Simulation summary

DFT-PBEsol run on WVC in I-4m2 finished: formation energy = -0.23 eV/atom
DFT (LDA) run on Sc2AlN3 in I4/mmm finished: formation energy = -2.22 eV/atom
PET-OMat-S (machine-learned potential) run on VFeSb in F-43m finished: formation energy = -0.20 eV/atom
DFT-PBEsol run on Cs2KLa3S6 in C2/m finished: formation energy = -1.90 eV/atom
PET-MAD-S 1.6 (machine-learned potential) run on WIr2Cu in P4/mmm finished: formation energy = -0.14 eV/atom
PET-OMAD-S (machine-learned potential) run on TiSiN in I-4m2 finished: formation energy = -0.74 eV/atom
PET-OMAD-S (machine-learned potential) run on SnCdZnTe3 in P3m1 finished: formation energy = -0.22 eV/atom
SCAN run on MgSnO2 in P-4m2 (remark: doubtful: it includes the strain energy of another functional's geometry) finished: formation energy = -1.76 eV/atom
DFT-PBE run on CuWMoAl in F-43m (remark: doubtful: it includes the strain energy of another functional's geometry) finished: formation energy = 0.17 eV/atom
PET-OMat-S+D3(BJ) (machine-learned potential) run on HfSiC2 in P-4m2 finished: formation energy = -0.03 eV/atom
SevenNet-l3i5 (machine-learned potential) run on Mo2TaC2N in P-3m1 finished: formation energy = -0.19 eV/atom
optB88-vdW run on AgIn3 in P-6m2 finished: formation energy = 0.06 eV/atom
rSCAN run on zinc germanium dinitride in R-3m (remark: doubtful: it includes the strain energy of another functional's geometry) finished: formation energy = 0.06 eV/atom
DFT (LDA) run on ordered Nb0.5Ta0.5Mo in Fm-3m finished: formation energy = -0.17 eV/atom
MACE-MPA-0 (machine-learned potential) run on In2AlP2As in P3m1 finished: formation energy = -0.32 eV/atom
DFT-r2SCAN run on RuAgCu2 in P3m1 finished: formation energy = 0.30 eV/atom
DFT-PBEsol run on Li2F in P-3m1 finished: formation energy = -1.87 eV/atom
PET-OMAD-S (machine-learned potential) run on CdSe in P63/mmc finished: formation energy = -0.44 eV/atom [experiment: CdSe (α (hexagonal), P63mc): formation enthalpy = -136 kJ/mol, or -0.705 eV/atom (298 K)]
vdW-DF-C09 run on titanium monosilicide in Fm-3m finished: formation energy = -0.48 eV/atom [experiment: TiSi (Pnma): formation enthalpy = -164.6 kJ/mol (298 K)]
DFT-PBEsol run on hafnium germanate in Cmmm finished: formation energy = -2.65 eV/atom
DFT-PBEsol run on ordered In0.75Al0.25Sb in P-43m finished: formation energy = -0.08 eV/atom
DFT-PBEsol run on ordered Ta0.5Nb0.5C in P4/mmm, (1+1) SL finished: formation energy = -0.66 eV/atom
DFT-PBEsol run on NbV2B6 in R-3m finished: formation energy = -0.76 eV/atom
PBEsol+SOC run on lithium iodide in Pm-3m (remark: doubtful: it includes the strain energy of another functional's geometry) finished: formation energy = -1.09 eV/atom [experiment: LiI (cubic, Fm-3m): formation enthalpy = -271 kJ/mol]